Simulation summary

[hybrid DFT (HSE06)] diamond cubic Si (Fd-3m), Ta on Si's site, charge 0, spin 1/2, about D2d symmetry, nucleus: Ta with 4 Si at 2.51 Å, part of the defect and with the most spin: atomic spin population (Voronoi partitioning) = 0.726 electrons, net s-electron spin within the atom's projector augmented-wave sphere = 0.138 electrons, p-projected spin magnetization within the atom's PAW sphere = -0.001 electrons, d-projected spin magnetization within the atom's PAW sphere = 0.555 electrons, f-orbital spin population in the atom's PAW sphere = -0.001 electrons